Calculations on Fe₃RhGe₄ (R3, #146) with r²SCAN yield an energy of formation of -0.04 eV/atom.